Calculated properties

| formula | symmetry | case | theory | remark | principal ¹⁴N hyperfine value (smallest in size) [MHz] | principal ¹⁴N hyperfine value (middle in size) [MHz] | principal ¹⁴N hyperfine value (largest in size) [MHz] | core-polarization part of the isotropic ¹⁴N hyperfine coupling [MHz] |
|---|---|---|---|---|---|---|---|---|
| β-Si3N4 | P63/m | interstitial N, charge -2, spin 1/2, about C1 symmetry, nucleus: N with 3 Si at 1.70 to 1.83 Å, 2.3 Å from the atom with the most spin | HSE06 | this charge is never the stable one | 1.31 | 1.44 | 16.6 | -4.89 |
| aluminium nitride | - | Mg_Al, charge 0, spin 1/2, about C3v symmetry, nucleus: N with 3 Al at 1.91 Å and 1 Mg at 2.25 Å, with the most spin | HSE06 | - | -14.4 | -14.4 | 79.4 | -31.1 |
| disilicon dinitride oxide | No. 36 | (V_N–H_i) defect complex, charge -1, spin 1/2, about C1 symmetry, nucleus: N with 3 Si at 1.71 to 1.78 Å, 3.21 Å from the atom with the most spin | HSE06 | this charge is never the stable one | 28.5 | 29.0 | 35.4 | -1.36 |
| gallium(III) nitride | - | Ni_Ga, charge -1, spin 1, about C1 symmetry, nucleus: N with 3 Ga at 1.90 to 1.92 Å and 1 Ni at 2.01 Å, 2.01 Å from the atom with the most spin, the higher in isotropic coupling's size of 2 such | HSE06 | - | 6.42 | 6.93 | 11.9 | -1.39 |